DFT results

B3LYP-D4/C-PCM run on transition state in the aqueous cleavage of the Hf-N bond of HfF3-NHHf(OH)3 (a cluster model of the oxidised surface of a nitride of Hf) by OH⁻, 3 further explicit waters, etchant at 1 mol/L, hydrolysis; at this point: Hf-N breaks finished: Hf-N distance (bond to the leaving group) = 3.248 Å, magnitude of the imaginary frequency = 119 cm-1